Simulation summary

| Crystal | Symmetry | Method | Result |
|---|---|---|---|
| PbY3O6 | R-3 | r2SCAN | avg. Bader vol. (Pb) 17.9 Å3; avg. Bader vol. (Y) 13.3 Å3; avg. Bader vol. (O) 16.1 Å3 |
| Ca2AsH | P4/nmm | r2SCAN | Ca–H nearest-neighbor distance 2.22 Å; As–H nearest-neighbor distance 2.99 Å |
| Hf9W4Ni | P63/mmc | r2SCAN | calculated E_g^SOC 0.00 eV |
| MgIrPdGa | Pmmm | r2SCAN | magnesium electric field gradient (V_zz) 1.19 ×10²¹ V/m²; EFG asymmetry (Mg) 0.02; magnitude of C_Q(Mg) 5.72 MHz; highest-frequency Mg NQR line 1.72 MHz; palladium electric field gradient (V_zz) 4.52 ×10²¹ V/m²; EFG asymmetry (Pd) 0.63 |
| Li6MgH8 | Fm-3m | r2SCAN shifted to the HSE06 gap | photon energy hν at the 10 per micron onset of direct absorption 4.83 eV; 589 nm absorption coefficient due to k-conserving transitions 0.00 per μm; ideal solar cell efficiency for a 0.5 μm thick absorber with direct absorption only 0.0 % |
| TlSb(CO3)2 | C2/c | r2SCAN+rVV10 | thallium electric field gradient (V_zz) -13.1 ×10²¹ V/m²; EFG asymmetry (Tl) 0.34; antimony electric field gradient (V_zz) -30.2 ×10²¹ V/m²; EFG asymmetry (Sb) 0.48; magnitude of C_Q(Sb) 397 MHz; highest-frequency Sb NQR line 114 MHz |
| BaIrCuAl5 | Imm2 | r2SCAN | B_0 73 GPa |
| CaAsP | Cc | HSE06 | calculated E_g^dir 1.27 eV; calculated E_g^SOC 1.01 eV |
| Ca3Ni2Zn3 | Pnma | r2SCAN | number of 3d electrons per nickel atom in filled states 9.1; centre of gravity of the occupied Ni 3d states with respect to the Fermi energy -1.51 eV; number of 3d electrons per zinc atom in filled states 10; centre of gravity of the occupied Zn 3d states with respect to the Fermi energy -7.24 eV |
| La2PdIn8 | P4/mmm | r2SCAN | mean net atomic charge of La from Bader analysis 1.24 e; mean net atomic charge of Pd from Bader analysis -0.88 e; mean net atomic charge of In from Bader analysis -0.20 e |
| Ra2SrCl6 | Immm | HSE06 | calculated E_gap 6.47 eV |
| Ni3Pd | I4/mmm | r2SCAN | interband part of Im ε(ω) at a photon energy of 0.5 eV 45; interband part of Im ε(ω) at a photon energy of 0.75 eV 34; interband part of Im ε(ω) at a photon energy of 1 eV 32; interband part of Im ε(ω) at a photon energy of 1.25 eV 36; interband part of Im ε(ω) at a photon energy of 1.5 eV 30; interband part of Im ε(ω) at a photon energy of 2 eV 22 |